{"formula": "amorphous InGaZnO4 (cooled at 3 K/ps)", "case": "In atom (bonded to 5 O; 3.33 Å from the defect) at an O vacancy (charge 0; the missing O was bonded to 1 In and 2 Ga; nearest metals Ga at 1.7 Å, In at 1.9 Å, Ga at 2.4 Å, In at 3.3 Å and Ga at 3.4 Å)", "xc": "r2SCAN meta-GGA", "remark": "not checked against measurements; a learned potential made the glass; with the core hole its sign may differ", "initial-state contribution to the In 1s binding energy shift from the average over In atoms in the defect-free film [eV]": 0.13, "initial-state In 1s core-level binding energy shift relative to the same atom in the defect-free structure [eV]": -0.15}
{"formula": "K–Ir pair (neutral atoms, isolated)", "case": "lowest state found, referenced to the free atoms", "xc": "scalar-relativistic LDA", "remark": "not checked against measurements; lacks spin-orbit coupling, which matters here", "potential energy of interaction with the atoms 1.6 Å apart [eV]": 4.804, "potential energy of interaction with the atoms 1.8 Å apart [eV]": 0.100, "potential energy of interaction with the atoms 2 Å apart [eV]": -1.349, "potential energy of interaction with the atoms 2.2 Å apart [eV]": -2.125}
{"formula": "SiH₂* dissociation to SiH* + H* on the CoSi(100) surface exposing both Co and Si", "xc": "harmonic transition-state theory on rev-vdW-DF2", "remark": "this method missed its lab check on barriers", "decadic logarithm of the forward rate coefficient in s⁻¹ at 200 °C": 11.4, "decadic logarithm of the forward rate coefficient in s⁻¹ at 300 °C": 11.8, "decadic logarithm of the forward rate coefficient in s⁻¹ at 400 °C": 12.0, "log10 of the reverse rate constant in s⁻¹ at 300 °C, per site at unit coverages": 13.0}
{"formula": "gas-phase oxidative addition of Si₂H₆ to Ir(CH₂CHCH₂)(CO)₃ to form Ir(CH₂CHCH₂)(SiH₃)₂(CO)₃", "xc": "r²SCAN-D4//ωB97X-D3(BJ)", "remark": "the same calculation in ωB97M-V missed its lab check on transition metals' reaction enthalpies", "ΔH_rxn at 298 K [kJ mol⁻¹]": -63.9}
{"formula": "NH₂/H-terminated AlN(101̄0), with one NH₂ per surface Al and one H per surface N", "case": "reaction N-H* + MgCp2 → N-Mg(C5H5)* + CpH (first ligand exchange), surface cell area 0.93 nm²", "xc": "r²SCAN+rVV10", "Bader charge of reacting H (TS) [e]": 0.25, "Bader charge of reacting Mg (TS) [e]": 1.70}
{"formula": "CoAl", "sg": "Pm3̄m, cubic", "case": "random vacancies on the Co sublattice, defect-to-lattice-site ratio 2.8:100, corresponding to 6% of the cobalt positions", "xc": "DFT (PBEsol)", "typical Co–Co nearest-neighbor distance [Å]": 2.79, "typical nearest-neighbor distance from Co to Al [Å]": 2.43, "typical Al–Al nearest-neighbor distance [Å]": 2.80}
{"formula": "a-In–Ga–Zn–O with cation ratio In:Ga:Zn = 3:1:2", "case": "O atom (neighbours Ga at 1.86 Å (which has 4 O), In at 2.11 Å (5 O), In at 2.22 Å (5 O); 3.56 Å from the defect) at an O vacancy holding one H (charge -1; as H on metal; the missing O was bonded to 4 In; nearest metals In at 1.9 Å, In at 2.0 Å, In at 2.3 Å, In at 2.3 Å and Ga at 3.5 Å)", "xc": "r2SCAN meta-GGA", "remark": "not checked against measurements; a learned potential made the glass; metals trap two of the electrons, and in HSE06 such forms are almost never as stable as charge +1; without the cell's charged background, about 0.2 eV higher per unit of positive charge; with the core hole its sign may differ", "initial-state contribution to the O 1s binding energy shift from the average over O atoms in the defect-free film [eV]": -0.10, "initial-state O 1s core-level binding energy shift relative to the same atom in the defect-free structure [eV]": -0.56}
{"formula": "beta-Si₃N₄", "case": "Hᵢ, charge -1, Cs symmetry, local vibrational mode: the 2nd highest of 3", "xc": "r2SCAN meta-GGA", "proportion of the vibrational mode's kinetic energy localised on the hydrogen of the defect": 0.96, "vibration angle of the defect's H atom with respect to the c-axis [°]": 89}
{"formula": "gaseous V(OH)4", "case": "name: tetrahydroxovanadium", "xc": "CCSD(T)//ωB97X-D3(BJ)", "remark": "not checked against measurements; a large triples correction", "IE_v [eV]": 8.38, "adiabatic ionization potential [eV]": 7.77, "vertical first electron affinity [eV]": 0.48, "electron affinity (adiabatic) [eV]": 1.34, "vertical electron detachment energy of the anion [eV]": 2.14}
{"formula": "MoO₂Br₂* + Si* → MoO₂Br* + SiBr* on Mo(110)", "xc": "optB88-vdW//rev-vdW-DF2", "remark": "this method puts whole depositions too far uphill", "Δ_rE for separately adsorbed species [eV]": 0.77}
{"formula": "NbN", "sg": "P6̄m2, hexagonal", "case": "vacancy-mediated migration of cobalt, on the N sublattice, in a pair with one N vacancy", "xc": "r2SCAN meta-GGA", "remark": "not checked against measurements; a lower path may be missing; activation energies built on it missed their lab check", "migration barrier within the (001) plane [eV]": 3.50, "maximum saddle-point energy of the dopant-moving jumps, with the lowest dopant–vacancy pair as zero [eV]": 0.26}
{"formula": "the Si-terminated fluorite NiSi2(111) / about 10 Å of melt-quenched TaN / Si-terminated fluorite NiSi2(111) junction", "case": "the lowest in energy of 3 small samples, listed from the bottom up, close-packed rows parallel, the two leads twinned", "xc": "RPBE", "remark": "the same calculation in r2SCAN missed its lab check; a learned potential made the glass", "lowest unrelaxed work of separation among the cuts [J/m²]": 2.02, "work of separation after relaxation at the weakest rigid cleavage plane [J/m²]": 1.76, "rigid work of separation (between the lower NiSi2 and the TaN) [J/m²]": 2.90, "rigid work of separation (between the TaN and the upper NiSi2) [J/m²]": 2.58}
{"formula": "methylated amorphous SiO₂ as a model for SiOCH, with 2.8 Si–CH₃ nm⁻² and 1.4 OH nm⁻²", "case": "reaction O-H* + benzaldehyde → O-(benzaldehyde·H)*, 1.45 nm² periodic slab, gas held at 10 Pa", "xc": "transition-state theory on rev-vdW-DF2//r²SCAN+rVV10", "remark": "this method missed its lab check on sticking probabilities; a lower, reacted state exists; one patch of a glass that a learned potential made; the slab may have a lower form", "Arrhenius activation energy referenced to the adsorbed state at 250 °C [eV]": 1.46, "common logarithm of the forward reaction rate coefficient (per second, from the adsorbed state) at 250 °C": -1.9, "lg(k_rev/s⁻¹), T = 250 °C": 2.2, "log10(forward TOF / s⁻¹) at 250 °C, without the back reaction": -8.7}
{"formula": "Ni2TiIn", "sg": "Fm-3m", "case": "r2SCAN structure", "xc": "LAK + Boltzmann transport with a constant mean free path", "remark": "not checked against measurements; the lattice has imaginary phonons at 295 K in one or more functionals", "transverse orbital magnetoresistance ratio averaged over three axes for field times mean free path of 100 T nm [%]": 1.3, "transverse orbital magnetoresistance ratio averaged over three axes for field times mean free path of 1000 T nm [%]": 38, "longitudinal Lorentz-force magnetoresistance Δρ/ρ_0 (three-axis mean, B × mean free path = 100 T nm) [%]": 0.83, "longitudinal Lorentz-force magnetoresistance Δρ/ρ_0 (three-axis mean, B × mean free path = 1000 T nm) [%]": 13}
{"formula": "bare Ru(0001)", "case": "reaction Hf(OtBu)4 → Hf(OtBu)3* + OtBu* (Hf(OtBu)4 = tetrakis(tert-butoxo)hafnium) at a full inhibitor layer of aniline (bound by aniline → C6H6N* + ½ H2; 1.9 per nm²), less one molecule per cell,, 1.57 nm² cell", "xc": "r²SCAN+rVV10", "reacting Hf-O distance at the transition state [Å]": 3.03, "reacting O-Ru distance at the transition state [Å]": 2.14}
{"formula": "single hydrogen atom at an oxygen vacancy site in amorphous In-Ga-Zn oxide, cation ratio In:Ga:Zn = 1:4:1", "case": "site mean, E_F set to the CBM, μ values = ½E(O₂) and ½E(H₂)", "xc": "HISS", "remark": "a learned potential made the glass; not checked against measurements; some of its traps are shallow in r2SCAN, and may ionise in a larger cell", "defect formation energy, q = -1 [eV]": 4.68}